| Compound | Space group | Case | Method | Result |
|---|---|---|---|---|
| ordered Zr2ZnIn0.25Ga0.75 | Immm | (010) biaxial strain, ε = -1.5% | PET-OMAD-S (machine-learned potential) | volume per atom 18 A^3/atom |
| ordered ZnS0.625Se0.25Te0.125 | P3m1 | (0001) biaxial strain, ε = +0.75% | GGA-PBEsol | median optical transition energy 5.470 eV; total energy per atom referenced to zero strain 0.770 meV/atom; mean in-plane stress σ_∥ (positive = tensile) 1.039 GPa |